formula	space group	system	functional	remark	result
GaAlAs2	P-4m2, no. 115	lattice parameters set to AlGaP2 values	PBE	-	mean nearest-neighbour (NN) spacing 2.383 Å; mean distance between the arsenic site and the 4 closest atoms 2.384 Å
Zn2CdMgTe4	Pm, no. 6	-	MACE-MPA-0+D3(BJ) (machine-learned potential)	-	mean atomic volume 31.4 Å^3/atom
AlGaHg2O4	P-3m1, no. 164	-	SevenNet-l3i5 (machine-learned potential)	-	enthalpy of formation -1.46 eV per atom
Tl2HgTe4	I-4, no. 82	-	PBEsol	-	enthalpy of formation -0.09 eV per atom
MgO	-	uniaxial strain ∥ [111]: +3%	PBEsol+D3	-	electron band mass 0.32 m0
Sr2CuO4	I4/mmm	+3% uniaxial strain along [001]	rSCAN	doubtful	density of states within about 0.2 eV of the Fermi energy 0.268 states/eV per atom
Pb2SnS2Se	Imm2	-3% biaxial strain in the (001) plane	PBEsol	-	longest center-to-vertex distance in the S coordination polyhedron 2.961 Å; strain component in the direction normal to (001) 2.389 %
AuCrO2	R-3m	-	SevenNet-l3i5 (machine-learned potential)	not the ground state	mean atomic volume 12.7 Å^3/atom